DFT results

## SiHCl3 on an otherwise clean Mo(110) surface, coverage 0.89 per nm², intact
rev-vdW-DF2 results
remark: at best metastable, as a reacted form is lower in r2SCAN+rVV10
shortest Cl-Mo bond length between adsorbate and surface: 2.75 Å